Simulation summary

tetragonal Mg$_{8}$CrPd$_{40}$Sb$_{7}$ (I4/mmm, no. 139) by DFT-r2SCAN => E$_{form}$ -0.46 eV/atom
cubic SrUF$_{6}$ (Fm$\bar{3}$m, no. 225) by DFT-HSE06 => calculated electronic band gap 3.62 eV
rhombohedral Mn$_{3}$Pd$_{5}$Sn$_{2}$ (R$\bar{3}$m, no. 166) by DFT-r2SCAN => rigidity modulus 30 GPa, Young modulus 83 GPa
orthorhombic GeVO$_{4}$ (Cmmm, no. 65) by r²SCAN+U => V/N 9.6 Å³/atom
β-GaAlO$_{3}$ by DFT-r2SCAN => bulk elastic modulus 193 GPa
La3Mg3Ru2 (P4/mmm) by DFT-r2SCAN => E$_{form}$ -0.12 eV/atom
cubic Si$_{3}$N$_{4}$ by HSE06 with spin-orbit coupling where it matters, over all directions => CBM effective mass 0.40 m_e [lab value: Si3N4 (amorphous): electron mass = 0.5 m_e (film, approximate value)]
CrTa2O6 (P42/mnm) by DFT-r2SCAN => bulk elastic modulus 226 GPa
weberite-type Na$_{2}$ZnGaF$_{7}$ by DFT-r2SCAN => crystal density 3.82 g/cm³, ΔE vs. competing phases 8 meV/atom, E$_{coh}$ 4.01 eV/atom
LaSnO (P4/nmm), (102) surface by DFT-r2SCAN (remark: on (102), N next to La, H to O) => r2SCAN final-state (FS) energy of NH$_{3}$ split into neighbouring adsorbates -0.62 eV
hexagonal Hf$_{6}$CoGa$_{2}$ (P$\bar{6}$2m, no. 189), (11$\bar{2}$0) surface by DFT-r2SCAN => adsorption energy of intact H$_{2}$ (r²SCAN) -0.42 eV
Ba5OS4 (R-3m) by DD-r²SCANH with spin-orbit coupling => calculated electronic band gap 3.83 eV
tetragonal Cr$_{3}$GeN (P$\bar{4}$2$_{1}$m, no. 113) by DFT-r2SCAN => crystal density 6.41 g/cm³, ΔE vs. competing phases 33 meV/atom, E$_{coh}$ 4.14 eV/atom, DOS(E$_{F}$) 0.47 per eV per atom
monoclinic Mn$_{4}$As$_{3}$ (C2/m, no. 12) by DFT-r2SCAN (remark: the magnetic order is undecided) => maximum local magnetic moment 4.00 μ_B, μ$_{0M}$ 0.41 T, Fermi-level spin polarization magnitude 26 %, E(lowest non-FM order) − E(FM) -79 meV per magnetic atom
K3GaSe3 (P21/c) by DFT-HSE06 => calculated E$_{g}$ (direct) 3.35 eV
hexagonal Hf$_{6}$Zr$_{3}$N (P6$_{3}$/mcm, no. 193), (11$\bar{2}$1) surface by DFT-r2SCAN => surface formation energy 2.06 J/m^2
tetragonal Sc$_{2}$RhGa$_{8}$ (P4/mmm, no. 123) by DFT-r2SCAN => E$_{form}$ -0.56 eV/atom
tetragonal VZn$_{2}$Al (P4/mmm, no. 123), non-spin-polarized by DFT-r2SCAN => calculated electronic band gap 0.00 eV
orthorhombic PdAg$_{2}$Se (Cmcm, no. 63), (130) surface by RPBE => surface formation energy 0.14 J/m^2
orthorhombic Li$_{3}$Ca$_{3}$In$_{8}$ (Immm, no. 71) by r²SCAN+rVV10 => magnetic moment 0.00 μB/atom
monoclinic Mg$_{5}$CdO$_{6}$ (C2/m, no. 12) by r²SCAN, averaged at 300 K, over all directions => ⟨m$_{h}$*⟩ 1.30 m_e
Hf5TiN6 (C2/m) by DFT-r2SCAN => meta-GGA (r2SCAN) adsorption energy for *F -2.863 eV
orthorhombic Pd$_{5}$Cd$_{3}$ (Cmmm, no. 65) by DFT-r2SCAN => V/N 16.4 Å³/atom
monoclinic K$_{4}$Fe$_{4}$(PO$_{4}$)$_{5}$ (Cc, no. 9) by r²SCAN+U => calculated electronic band gap 0.66 eV